[transition-state theory on HSE06-D3(BJ)//r2SCAN+rVV10] hydroxylated wurtzite ZnO(0001), with 5.6 bridging OH per nm², bis(ethylcyclopentadienyl)ruthenium adsorbed on a full inhibitor layer of (dimethylamino)trimethylsilane (bound by SiMe3(NMe2) + H* → SiC3H9* + C2H7N; 2.8 per nm²), less one molecule per cell,, 1.44 nm² cell, gas at 10 Pa (remark: not checked against measurements; the polar slab has an unscreened field; with estimated vibrations): log₁₀ of the equilibrium fractional surface coverage of the undissociated molecule at 250 °C, reactions excluded = -4.8